Computed values

Formula & System & Functional & Remark & Calculated dopant-induced band-gap change ΔEg between host-derived band edges [eV] \\
\hline
2H-MoSe2 (P63/mmc) substitutionally doped with oxygen to 6.7×10²⁰ cm⁻³ (2.08% of the selenium sites) & layered bulk crystal, periodic neutral dopants, pristine r2SCAN+rVV10 cell, no SOC & r2SCAN on r2SCAN+rVV10 geometries & the same calculation in HSE06 missed its lab check & -0.011 \\
S-substituted AlAs (F-43m, 1.56% S occupancy on the As site, 3.4×10²⁰ cm⁻³) & neutral dopants in a periodic supercell, undoped r2SCAN lattice parameters, without SOC & LAK on r2SCAN geometries & the same calculation in HSE06 missed its lab check & -0.008 \\
MgZnO2 (Pmc21) with Sb on 3.12% of the Zn sites (6.6×10²⁰ cm⁻³) & ordered alloy, periodic array of neutral dopants, at the undoped r2SCAN lattice, site symmetry m, no spin-orbit coupling & LAK on r2SCAN geometries & the same calculation in HSE06 missed its lab check; another form is close in energy, and other methods may prefer it & 0.242 \\
Sb-doped 2H-MoSe2 (P63/mmc, 6.25% of Se sites substituted, 2.0×10²¹ cm⁻³) & layered bulk crystal, periodic neutral dopants, pristine r2SCAN+rVV10 cell, no SOC & TASK on r2SCAN+rVV10 geometries & the same calculation in HSE06 missed its lab check & -0.122 \\